Q: What does rev-vdW-DF2 give for the reaction Mo((CH3)3CN)* → Mo* + (CH3)3CN* on Mo(110) precovered with 10.7 O per nm² (lateral cell area: 1.12 nm²) (remark: this method missed its lab check on clean surfaces' barriers; the layer has a lower arrangement that the search missed; the layer rearranges into a higher form than its reference, and a lower one may exist; no saddle, and the path may rise further)?
A: The energy of the proposed path's top above the separately adsorbed products is 0.78 eV.

Task: estimate the LAK on r2SCAN geometries result for a Ga atom (bonded to 4 O; 3.83 Å from the defect) at interstitial H (charge +1; as a hydroxyl; nearest metals In at 2.5 Å, Zn at 2.6 Å, Zn at 2.8 Å, Ga at 2.9 Å and Zn at 3.2 Å) in amorphous InGaZnO4 of low density (5.53 g/cm³) (remark: such values missed their lab check; a learned potential made the glass).
Answer: quadrupole coupling C_Q of ⁷¹Ga -4.9 MHz

Task: estimate the r2SCAN+rVV10 result for CH3 substituting for Se in freestanding monolayer 2H-WSe2 (remark: the same atoms are lower as another defect; not checked against measurements).
Answer: formation energy when neutral (from graphite, H2 gas and solid Se) 3.04 eV

Task: estimate the DFT (PBEsol) result for polar orthorhombic (Pca21) HfO2 with Be on 3.12% of the cation sites and compensating vacancies on 1.56% of the O sites ((001) film at +2% biaxial strain, one quasi-random Hf31BeO63 cell) (remark: not checked against measurements).
Answer: mean static permittivity (at fixed strain) 25.0, static permittivity normal to the film (at fixed strain) 25.3, mean optical permittivity 5.03, static permittivity along the long axis a (at fixed strain) 21.2, static permittivity along b (at fixed strain) 28.5 and static permittivity along the polar axis c (at fixed strain) 25.3

Q: What does DFT-LDA give for P21/c Hf0.5Zr0.5O2 co-doped with 6.25% Al and 3.12% Ge on the cation sublattice, charge-compensated by vacancies on 1.56% of O sites (zero external stress, random alloy modelled by one Zr15Hf14Al2GeO63 SQS)?
A: The mean static permittivity (at fixed strain) is 18.2, the lowest principal static permittivity (at fixed strain) is 15.8, the middle principal static permittivity (at fixed strain) is 18.5 and the highest principal static permittivity (at fixed strain) is 20.2.

Q: What does r2SCAN+rVV10 give for a free-standing (010) slab of polar orthorhombic (Pca21) HfO2 with 6 cation layers (top and bottom surfaces each with 2 NH replacing oxygen per 26 Å² cell, polar direction c) (remark: not checked against measurements)?
A: The mean bond length of N bound to 4 cations (at the surface) is 2.13 Å, the mean Bader charge of N bound to 4 cations (at the surface) is -1.66 e, the mean bond length of NH2 bound to 2 cations (at the surface) is 2.40 Å, the mean Bader charge of NH2 bound to 2 cations (at the surface) is -0.66 e, the mean bond length of O bound to 2 cations (at the surface) is 2.03 Å and the mean Bader charge of O bound to 2 cations (at the surface) is -1.31 e.

Task: estimate the DFT (PBEsol) result for Rh on Ru's site at the basal ⟨a⟩ edge dislocation in Ru [P63/mmc] (Burgers vector 1/3⟨11-20⟩, line along ⟨1-100⟩, glide plane (0001), one defect per 9.3 Å of line).
Answer: distance from Rh to its nearest atom (in the bulk) 2.64 Å and Löwdin charge of Rh (in the bulk) 0.20 e

Q: What does RPBE at r2SCAN's lattice give for Si on N's site in wurtzite GaN [P63mc] (charge -1, C3v symmetry, local vibrational mode: the 2nd highest of 2, in a phonon gap) (remark: its lab check passed, but had no case like this)?
A: The harmonic wavenumber is 508 cm-1.

Task: estimate the r2SCAN meta-GGA result for boron-doped wurtzite Al0.67Sc0.33N (16.7% of cation sites) ((0001) layer biaxially strained by -2%, one quasi-random Al24Sc16B8N48 structure, one polar domain) (remark: not checked against measurements).
Answer: elastic constant C11 304 GPa, elastic constant C12 166 GPa, elastic constant C13 124 GPa, elastic constant C33 247 GPa and elastic constant C44 83 GPa

Task: estimate the r2SCAN+rVV10 result for the band of the umbrella of SiH3 bonded to O (mixed with the Si-O stretch of O bonded to Hf and Si; antisymmetric Hf-O stretch of O bonded to Hf and Si; the higher in wavenumber of 2 such; one mode per cell) at the reacting site after the step Hf-O-H* + SiH3(NiPr2) → Hf-O-SiH3* + HNiPr2 (earlier: HfCl4 binds at O-H and loses Cl as HCl, then H2O replaces the grafted group's Cl with OH, releasing HCl (three times)) on (101)-oriented alpha-cristobalite SiO2 with 4.9 Q3 Si-OH surface sites per nm² (A_cell = 1.6 nm²) (remark: not checked against measurements; the product may have lower forms).
Answer: infrared intensity (per cell, field normal to the surface) 360 km/mol

Q: What does HSE06 on r2SCAN+rVV10 geometries give for a freestanding (100)-oriented monoclinic Hf0.5Zr0.5O2 (P21/c) thin film with a thickness of 6 cation layers (Hf/Zr in alternate layers, double-sided adsorption, 2 NH3 per side, cell area 27 Å²) (remark: this method missed its lab check; sensitive to the arrangement of H; the k-mesh can miss a band edge)?
A: The ionisation energy (from the bulk band edge, mean of both faces) is 5.11 eV.

Q: What does r2SCAN meta-GGA give for the Ga(C) defect in diamond (C) (total spin moment of 2 μB in the +1 charge state and 1 μB in the 0 charge state) (remark: one charge would lose its carrier to a band; this method missed its lab check)?
A: The transition level above valence band (+1/0) is -0.08 eV and the transition level below conduction band (+1/0) is 4.44 eV.

Task: estimate the LAK on r2SCAN geometries result for an In atom (bonded to 6 O at 2.10 to 2.27 Å) in amorphous 2:2:1 indium-gallium-zinc oxide (non-defective cell, melt-quench realization 7) (remark: such values missed their lab check, which had only other elements; a learned potential made the glass).
Answer: quadrupole coupling C_Q of ¹¹⁵In -197 MHz

Task: estimate the HSE06 on r2SCAN geometries result for aluminum diffusion via vacancies in Nb4N3 [I4/mmm] (Nb-site substitutional–vacancy pair, vacancy also on the Nb site) (remark: not checked against measurements; a hybrid on so coarse a k-mesh is unreliable in a metal; activation energies built on it missed their lab check).
Answer: migration barrier (within the (001) plane) 3.86 eV

Task: estimate the LAK on r2SCAN geometries result for an O atom (neighbours Ga at 1.82 Å (which has 5 O), In at 2.04 Å (5 O), In at 2.12 Å (6 O); 2.85 Å from the defect) at interstitial H (charge -1; as H on metal; nearest metals In at 2.0 Å, In at 2.0 Å, In at 2.8 Å, In at 2.9 Å and In at 3.0 Å) in amorphous 3:1:1 indium-gallium-zinc oxide (remark: such values missed their lab check; a learned potential made the glass; usually not the lowest form at this charge; includes a lasting rearrangement of the glass; the sign means little, as η is near 1).
Answer: quadrupole coupling C_Q of ¹⁷O 4.25 MHz and field-gradient asymmetry η 0.96

Q: What does DD-PBE0 on HSE06 geometries give for a vacancy of Al in α-Al2O3 [R-3c] (charge -1, spin 1, about C1 symmetry, nucleus: Al with 6 O at 1.76 to 2.08 Å, 1.94 Å from the atom with the most spin, mean of 2 alike)?
A: The quadrupole coupling eQVzz/h of ²⁷Al is -6.08 MHz and the net spin on the atom (in its Voronoi cell) is -0.006 electrons.